an O vacancy with added 2 F near the interface of amorphous SiO2 on amorphous InGaZnO4, 1.6 Å into the amorphous SiO2 from interface 1 by r2SCAN (remark: one site in one model; shallow levels aren't counted) -> stable defect charge from VBM to CBM of amorphous InGaZnO4 0.00 e
oxygen vacancy (V_O) close to the interface between amorphous HfO2 and amorphous InGaZnO4, a-HfO2 side, 1.8 Å from interface 1, site with 3 Hf nearest neighbors by HSE06 (remark: one site in one model; shallow levels aren't counted; a lower structure may be missing) -> stable defect charge from VBM to CBM of amorphous InGaZnO4 2 e
interstitial H near the interface of amorphous Al2O3 on amorphous InGaZnO4, 5.2 Å into the amorphous Al2O3 from interface 2, bonded to 1 O at charge +1, bonded to 1 Al at charge -1 by HSE06 (remark: one site in one model; shallow levels aren't counted) -> stable defect charge from VBM to CBM of amorphous InGaZnO4 1 e